Computed values

1. isolated system of one neutral zinc atom and one neutral barium atom, lowest electronic state found, head-on collision, vs. center-of-mass energy: scalar-relativistic CCSD(T) (remark: not checked against measurements) r_min at 1 eV 2.795 Å, r_min at 3 eV 2.270 Å, r_min at 10 eV 1.794 Å, r_min at 30 eV 1.455 Å, r_min at 100 eV 1.135 Å, r_min at 300 eV 0.889 Å
2. isolated system of one neutral silicon atom and one neutral tellurium atom, lowest electronic state found, head-on collision, vs. center-of-mass energy: scalar-relativistic ωB97M-V (remark: not checked against measurements) r_min at 1 eV 1.752 Å, r_min at 3 eV 1.695 Å, r_min at 10 eV 1.559 Å, r_min at 30 eV 1.349 Å, r_min at 100 eV 1.051 Å, r_min at 300 eV 0.801 Å
3. isolated system of one neutral manganese atom and one neutral zirconium atom, lowest electronic state found, head-on collision, vs. center-of-mass energy: scalar-relativistic r2SCAN (remark: not checked against measurements) r_min at 300 eV 0.796 Å, r_min at 1000 eV 0.586 Å, r_min at 3000 eV 0.4058 Å
4. isolated system of one neutral manganese atom and one neutral lead atom, lowest electronic state found, head-on collision, vs. center-of-mass energy: scalar-relativistic r2SCAN (remark: not checked against measurements; lacks spin-orbit coupling, which matters here) r_min at 1 eV 2.017 Å, r_min at 3 eV 1.903 Å, r_min at 10 eV 1.694 Å, r_min at 30 eV 1.450 Å, r_min at 100 eV 1.158 Å
5. isolated system of one neutral beryllium atom and one neutral arsenic atom, lowest electronic state found, head-on collision, vs. center-of-mass energy: scalar-relativistic ωB97M-V (remark: not checked against measurements) r_min at 1000 eV 0.3124 Å, r_min at 3000 eV 0.1879 Å
6. isolated system of one neutral cesium atom and one neutral mercury atom, lowest electronic state found, head-on collision, vs. center-of-mass energy: scalar-relativistic ωB97M-V (remark: not checked against measurements) r_min at 1000 eV 0.786 Å, r_min at 3000 eV 0.577 Å
7. isolated system of one neutral gallium atom and one neutral bismuth atom, lowest electronic state found, head-on collision, vs. center-of-mass energy: scalar-relativistic r2SCAN (remark: not checked against measurements; lacks spin-orbit coupling, which matters here) r_min at 1 eV 2.015 Å, r_min at 3 eV 1.885 Å, r_min at 10 eV 1.667 Å, r_min at 30 eV 1.432 Å, r_min at 100 eV 1.163 Å
8. an isolated pair of neutral H and S atoms, lowest electronic state found, head-on collision, by centre-of-mass energy: scalar-relativistic CCSD(T) (remark: not checked against measurements) r_min at 1 eV 0.937 Å, r_min at 3 eV 0.886 Å, r_min at 10 eV 0.774 Å, r_min at 30 eV 0.618 Å, r_min at 100 eV 0.4106 Å, r_min at 300 eV 0.2358 Å
9. isolated system of one neutral germanium atom and one neutral ruthenium atom, lowest electronic state found, head-on collision, vs. center-of-mass energy: scalar-relativistic ωB97M-V (remark: not checked against measurements) r_min at 1000 eV 0.620 Å, r_min at 3000 eV 0.4482 Å
10. an isolated pair of neutral V and Ru atoms, lowest electronic state found, head-on collision, by centre-of-mass energy: scalar-relativistic MP2 (remark: not checked against measurements; far from CCSD(T), as second order isn't enough) r_min at 10 eV 1.297 Å, r_min at 30 eV 1.179 Å
11. isolated system of one neutral scandium atom and one neutral strontium atom, lowest electronic state found, head-on collision, vs. center-of-mass energy: scalar-relativistic LDA (remark: not checked against measurements) r_min at 1 eV 2.166 Å, r_min at 3 eV 1.938 Å, r_min at 10 eV 1.647 Å, r_min at 30 eV 1.373 Å, r_min at 100 eV 1.068 Å, r_min at 300 eV 0.812 Å
12. isolated system of one neutral hydrogen atom and one neutral iodine atom, lowest electronic state found, head-on collision, vs. center-of-mass energy: scalar-relativistic LDA (remark: not checked against measurements) r_min at 1 eV 1.140 Å, r_min at 3 eV 1.083 Å, r_min at 10 eV 0.956 Å, r_min at 30 eV 0.776 Å, r_min at 100 eV 0.543 Å, r_min at 300 eV 0.3611 Å
13. an isolated pair of neutral Ag atoms, lowest electronic state found, head-on collision, by centre-of-mass energy: scalar-relativistic Hartree-Fock (remark: not checked against measurements) r_min at 1 eV 2.167 Å, r_min at 3 eV 1.998 Å, r_min at 10 eV 1.758 Å, r_min at 30 eV 1.512 Å, r_min at 100 eV 1.216 Å, r_min at 300 eV 0.952 Å
14. an isolated pair of neutral C and As atoms, lowest electronic state found, head-on collision, by centre-of-mass energy: scalar-relativistic LDA (remark: not checked against measurements) r_min at 1000 eV 0.3701 Å, r_min at 3000 eV 0.226 Å
15. isolated system of one neutral oxygen atom and one neutral osmium atom, lowest electronic state found, head-on collision, vs. center-of-mass energy: scalar-relativistic ωB97M-V (remark: not checked against measurements; lacks spin-orbit coupling, which matters here) r_min at 1 eV 1.305 Å, r_min at 3 eV 1.270 Å, r_min at 10 eV 1.185 Å, r_min at 30 eV 1.054 Å, r_min at 100 eV 0.864 Å
16. isolated system of one neutral selenium atom and one neutral lanthanum atom, lowest electronic state found, head-on collision, vs. center-of-mass energy: scalar-relativistic MP2 (remark: not checked against measurements; less sure, as one determinant describes the pair poorly) r_min at 30 eV 1.508 Å, r_min at 1000 eV 0.684 Å